{"formula": "single substitutional Ta impurity in the surface plane of Ti(0001)", "xc": "RPBE on rescaled rev-vdW-DF2 geometries", "remark": "the same calculation in rev-vdW-DF2 missed its lab check on pure metals; magnetic, but relaxed without spin; reference state: magnetic, but relaxed without spin", "segregation energy relative to the equivalent site 4.5 Å below the surface (negative if this site is favored) [eV]": 0.12}
{"formula": "InN", "sg": "P6_3mc", "case": "single N vacancy at the (0001) growth fault (I1), net charge +1 e", "xc": "r²SCAN", "remark": "not checked against measurements", "dopant segregation energy at the site closest to the fault plane, taken from the side of the polar fault with the lower dopant energy, negative values meaning segregation is favored [eV]": 0.047, "dopant segregation energy at the most favorable site near the fault, taken from the side of the polar fault with the lower dopant energy, negative values meaning segregation is favored [eV]": 0.000}
{"formula": "single substitutional Ga impurity in the surface plane of Mo(100)", "xc": "r2SCAN+rVV10 on rescaled rev-vdW-DF2 geometries", "remark": "the same calculation in rev-vdW-DF2 missed its lab check on pure metals; reference state: run without spin, though it may be magnetic", "segregation energy relative to the equivalent site 4.6 Å below the surface (negative if this site is favored) [eV]": -1.91}
{"formula": "RuAl", "sg": "Pm-3m", "case": "Hf on Al's site at the top of the slip by [001] on (110)", "xc": "r²SCAN", "remark": "not checked against measurements; the reference site may not be converged; this method probably overstates the magnetism; the straight path's top, though a path that relaxes sideways is lower", "segregation energy at the site closest to the fault plane (negative = bound) [eV]": 0.402, "E_seg at the most stable site near the fault, negative for binding [eV]": -0.020}
{"formula": "Cu", "sg": "Fm-3m", "case": "Te solute atom at an Cu lattice site, coherent TB on (111),", "xc": "PBEsol on r2SCAN geometries", "remark": "not checked against measurements", "segregation energy at the site closest to the fault plane (negative = bound) [eV]": -0.081}
{"formula": "Ru", "sg": "P63/mmc", "case": "Pb on Ru's site at the top of the slip by 1/3[1-100] on (0001)", "xc": "RPBE on r2SCAN geometries", "remark": "not checked against measurements; the reference site may not be converged", "segregation energy at the site closest to the fault plane (negative = bound) [eV]": -0.957}
{"formula": "Au", "sg": "Fm-3m", "case": "Al on Au's site at the top of the slip by 1/6[11-2] on (111)", "xc": "r²SCAN", "remark": "not checked against measurements", "segregation energy at the site closest to the fault plane (negative = bound) [eV]": -0.021, "Δγ per 1% of sites (dilute random solution estimate) [mJ/m²]": -2.5}
{"formula": "GaP", "sg": "F-43m", "case": "Ti solute atom at an Ga lattice site, coherent TB on (111),, rotation-type twin, total supercell charge +1", "xc": "HSE06 on r2SCAN geometries (VASP)", "remark": "not checked against measurements; uncertain by about 0.005 eV from the potential step across the fault", "dopant segregation energy at the site closest to the fault plane, taken from the side of the polar fault with the lower dopant energy, negative values meaning segregation is favored [eV]": -0.043}
{"formula": "Ag", "sg": "Fm-3m", "case": "Ag-site Mo at the (111) ISF", "xc": "r²SCAN", "remark": "not checked against measurements", "segregation energy at the site closest to the fault plane (negative = bound) [eV]": 0.022, "E_seg at the most stable site near the fault, negative for binding [eV]": 0.002}
{"formula": "AlSb", "sg": "F-43m", "case": "Al-site Ti at the (111) ISF, net charge +1 e", "xc": "HSE06 on r2SCAN geometries (VASP)", "remark": "not checked against measurements; uncertain by about 0.005 eV from the potential step across the fault", "dopant segregation energy at the site closest to the fault plane, taken from the side of the polar fault with the lower dopant energy, negative values meaning segregation is favored [eV]": -0.044}
{"formula": "Ge", "sg": "P63/mmc", "case": "interstitial He at the I3 (T2) stacking fault on (0001), charge 0", "xc": "HSE06 on r2SCAN geometries (VASP)", "remark": "not checked against measurements", "energy of segregation to the preferred site within or next to the fault (negative when segregation is favored) [eV]": -0.005}
{"formula": "O substituting for one Si atom in the top layer of the Ni/Si-terminated NiSi(111) surface", "case": "off-site relaxation of O, indices for a cell with b < a < c", "xc": "r2SCAN+rVV10 on rescaled rev-vdW-DF2 geometries", "remark": "the same calculation in rev-vdW-DF2 missed its lab check on pure metals; reference state: a whole plane shifted sideways, so it may depend on the slab's size", "segregation energy relative to the equivalent site 4.9 Å below the surface (negative if this site is favored) [eV]": -2.69}
{"formula": "Al3Sc", "sg": "Pm-3m", "case": "Ni substituting for Sc at the (111) superlattice intrinsic stacking fault (SISF), rigid-body shift (1/3)[-1-12]", "xc": "RPBE on r2SCAN geometries", "remark": "not checked against measurements; the reference site may not be converged; a lower structure may be missing", "segregation energy at the site closest to the fault plane (negative = bound) [eV]": -0.388}
{"formula": "SiC", "sg": "P63mc", "case": "Pb on Si's site at the single Shockley stacking fault (4,2) on (0001), 6H polytype, Zhdanov numbers counted towards the Si face, charge 0", "xc": "r²SCAN", "remark": "not checked against measurements", "segregation energy at the site closest to the fault plane (negative = bound) [eV]": 0.059, "E_seg at the most stable site near the fault, negative for binding [eV]": 0.000}
{"formula": "single P-for-Zr substitution 1.1 Å under the terminating Si plane of ZrSi2(021)", "case": "axes c < a < b, P relaxes off the site", "xc": "r2SCAN+rVV10 on rescaled rev-vdW-DF2 geometries", "remark": "the same calculation in rev-vdW-DF2 missed its lab check on pure metals; a whole plane shifted sideways, so it may depend on the slab's size; metastable, as a structure with a displaced host atom lies lower; reference state: metastable, as a structure with a displaced host atom lies lower", "segregation energy relative to the equivalent site 4.6 Å below the surface (negative if this site is favored) [eV]": -0.90}
{"formula": "Nb", "sg": "Im-3m", "case": "Hf solute atom at an Nb lattice site, coherent TB on (112),, with an in-plane translation away from the ideal structure", "xc": "PBEsol on r2SCAN geometries", "remark": "not checked against measurements", "segregation energy at the site closest to the fault plane (negative = bound) [eV]": -0.136}
{"formula": "Ge in place of one Ir atom 0.8 Å below the Si-terminated IrSi(011) surface", "case": "axes b < a < c, Ge relaxes off the site", "xc": "RPBE on rescaled rev-vdW-DF2 geometries", "remark": "the same calculation in rev-vdW-DF2 missed its lab check on pure metals; metastable, as the impurity lies lower away from the site; reference state: a whole plane shifted sideways, so it may depend on the slab's size", "segregation energy relative to the equivalent site 3.5 Å below the surface (negative if this site is favored) [eV]": -0.99}
{"formula": "InSb", "sg": "F-43m", "case": "In-site Si at the (111) ISF, net charge +1 e", "xc": "HSE06 on r2SCAN geometries (VASP)", "remark": "not checked against measurements; the reference site may not be converged; uncertain by about 0.005 eV from the potential step across the fault", "dopant segregation energy at the site closest to the fault plane, taken from the side of the polar fault with the lower dopant energy, negative values meaning segregation is favored [eV]": 0.010, "dopant segregation energy at the most favorable site near the fault, taken from the side of the polar fault with the lower dopant energy, negative values meaning segregation is favored [eV]": 0.000}
{"formula": "InP", "sg": "F-43m", "case": "Tl on In's site at the coherent twin boundary on (111), a rotation twin, charge 0", "xc": "PBEsol on rescaled r2SCAN geometries (VASP)", "remark": "not checked against measurements", "segregation energy at the site closest to the fault plane (negative = bound) [eV]": 0.000}
{"formula": "W", "sg": "Im-3m", "case": "Cr_W at the unstable stacking fault along the 1/2[1-11] slip path on (110)", "xc": "r²SCAN", "remark": "not checked against measurements; the guest's magnetic state differs between sites", "segregation energy at the site closest to the fault plane (negative = bound) [eV]": -0.150, "Δγ per 1% of sites (dilute random solution estimate) [mJ/m²]": -10.0}
{"formula": "Rh", "sg": "Fm-3m", "case": "Sc on Rh's site at the coherent twin boundary on (111)", "xc": "RPBE on r2SCAN geometries", "remark": "not checked against measurements", "segregation energy at the site closest to the fault plane (negative = bound) [eV]": -0.060, "E_seg at the most stable site near the fault, negative for binding [eV]": -0.106}
{"formula": "GaN", "sg": "P6_3mc", "case": "Ge replacing N at the I2 fault, (0001) plane,, net charge -1 e", "xc": "PBEsol on r2SCAN geometries", "remark": "not checked against measurements", "dopant segregation energy at the site closest to the fault plane, taken from the side of the polar fault with the lower dopant energy, negative values meaning segregation is favored [eV]": -0.001, "dopant segregation energy at the most favorable site near the fault, taken from the side of the polar fault with the lower dopant energy, negative values meaning segregation is favored [eV]": -0.031}
{"formula": "Al", "sg": "Fm-3m", "case": "Cr on Al's site at the intrinsic stacking fault on (111)", "xc": "PBEsol on r2SCAN geometries", "remark": "not checked against measurements; the reference site may not be converged; this method finds another magnetic state", "segregation energy at the site closest to the fault plane (negative = bound) [eV]": 0.059, "E_seg at the most stable site near the fault, negative for binding [eV]": -0.034}
{"formula": "ZnSe", "sg": "F-43m", "case": "P solute atom at an Se lattice site, coherent TB on (111),, rotation-type twin, total supercell charge -1", "xc": "HSE06 on r2SCAN geometries", "remark": "not checked against measurements", "dopant segregation energy at the site closest to the fault plane, taken from the side of the polar fault with the lower dopant energy, negative values meaning segregation is favored [eV]": 0.020, "dopant segregation energy at the most favorable site near the fault, taken from the side of the polar fault with the lower dopant energy, negative values meaning segregation is favored [eV]": 0.006}
{"formula": "substitutional Ta at the Cu site 1.0 Å below the Al-terminated θ-CuAl2(001) surface", "xc": "BEEF-vdW on rescaled rev-vdW-DF2 geometries", "remark": "the same calculation in rev-vdW-DF2 missed its lab check on pure metals; reference state: a whole plane shifted sideways, so it may depend on the slab's size", "segregation energy relative to the equivalent site 3.5 Å below the surface (negative if this site is favored) [eV]": -0.63}
{"formula": "one ruthenium atom incorporated on the cobalt sublattice of CoSi at 0.9 Å below the Co/Si-terminated (100) face", "xc": "BEEF-vdW on rescaled rev-vdW-DF2 geometries", "remark": "the same calculation in rev-vdW-DF2 missed its lab check on pure metals", "segregation energy relative to the equivalent site 4.3 Å below the surface (negative if this site is favored) [eV]": -0.36}
{"formula": "ZnO", "sg": "P6_3mc", "case": "interstitial copper atom at an I₂-type stacking fault on (0001), net charge +1 e", "xc": "PBEsol on r2SCAN geometries", "remark": "not checked against measurements", "minimum segregation energy over sites in the planar fault, for the side of the polar fault on which the defect has the lower energy, negative if bound to the fault [eV]": -0.157}
{"formula": "single Mo-for-Co substitution 0.7 Å under the terminating Si plane of CoSi2(111)", "xc": "RPBE on rescaled rev-vdW-DF2 geometries", "remark": "the same calculation in rev-vdW-DF2 missed its lab check on pure metals; the thin clean slab is slightly more stable with its upper planes slid; reference state: a whole plane shifted sideways, so it may depend on the slab's size", "segregation energy relative to the equivalent site 3.8 Å below the surface (negative if this site is favored) [eV]": -0.62}
{"formula": "single substitutional Ni impurity in the surface plane of Pd(111)", "xc": "rev-vdW-DF2", "remark": "this method missed its lab check on pure metals; magnetic, but relaxed without spin; reference state: magnetic, but relaxed without spin", "segregation energy relative to the equivalent site 4.5 Å below the surface (negative if this site is favored) [eV]": 0.18}
{"formula": "Si", "sg": "Fd-3m", "case": "He interstitial at an extrinsic (111) SF, net charge 0 e", "xc": "r2SCAN (VASP)", "remark": "not checked against measurements", "energy of segregation to the preferred site within or next to the fault (negative when segregation is favored) [eV]": -0.345}
{"formula": "GaSb", "sg": "F-43m", "case": "Y on Ga's site at the antiphase boundary on (110), charge 0", "xc": "HSE06 on r2SCAN geometries (VASP)", "remark": "not checked against measurements", "segregation energy at the site closest to the fault plane (negative = bound) [eV]": 0.612, "E_seg at the most stable site near the fault, negative for binding [eV]": -0.054}
{"formula": "AlN", "sg": "P6_3mc", "case": "Sb_N at the inversion domain boundary with the IDB* structure on the (10-10) plane, net charge 0 e", "xc": "r²SCAN", "remark": "not checked against measurements", "segregation energy at the site closest to the fault plane (negative = bound) [eV]": 0.177, "E_seg at the most stable site near the fault, negative for binding [eV]": -0.060}